Computed values

The (120) surface plane of ordered Mg0.8Cd0.2Te [No. 82] was studied in r2SCAN+rVV10, where its ionization potential equals 5.98 eV.
The (100) surface plane of HgBeSiO4 [No. 82] was studied in r²SCAN, where its ionization potential equals 7.41 eV.